Computed values

| Crystal | System | Theory | Remark | Result |
|---|---|---|---|---|
| regular Si-Si bond with added H near the interface of SiO2 on Si0.75Ge0.25(001) strained to Si | at a depth of 1.5 Å in the Si0.75Ge0.25 from interface 1 | HISS | one site in one model; the passivant doesn't stay bonded at the defect; the defect moves or rebonds away from this site; not checked against measurements | binding energy (positive if bound) relative to a free H atom (charge 0 before and after) 2.00 eV; binding energy (positive if bound) relative to a free H atom (Fermi level at the VBM of Si0.75Ge0.25) 2.17 eV; binding energy (positive if bound) relative to a free H atom (Fermi level at mid-gap of Si0.75Ge0.25) 2.00 eV; binding energy (positive if bound) relative to a free H atom (Fermi level at the CBM of Si0.75Ge0.25) 2.10 eV |
| β-Si3N4(0001) slab terminated by 6.0 OH and 6.0 NH per square nanometer of surface | F atom (bonded to W; one of 5 alike) of intact adsorbed WF6, surface coverage 0.67 nm⁻² | r2SCAN ΔSCF on r2SCAN+rVV10 geometries | not checked against measurements; the surface is metastable, as it has a lower form; a bond of the surface opens; less sure, as electrons probably drifted into a level that the hole pulls down | core-level F 1s binding-energy shift (relative to F bonded to W in gaseous WF6) -2.62 eV; final-state (screening) part of the F 1s shift (relative to F bonded to W in gaseous WF6) -1.21 eV |
| hydroxylated monoclinic ZrO2(-111), with 4.5 bridging OH per nm² | P atom (bonded to 3 H, and to Zr of the surface) of intact adsorbed PH3, coverage 0.75 per nm² | PBEsol ΔSCF on r2SCAN+rVV10 geometries | its lab check passed, but had no case like this | core-level P 2p3/2 binding energy (from the vacuum level of the adsorbate-free surface, calibrated to one measured line) 136.10 eV |
| near-interface V_N, SiO2 on the polar faces of GaN | depth 0.7 Å in GaN, interface 2 = N-polar (000-1) GaN meeting SiO2, 3 Ga + 1 Si nearest neighbours | TASK | one site in one model; a metastable level in HSE06; the same calculation in HSE06 missed its lab check | transition level above valence band of GaN (0/-1) 2.46 eV |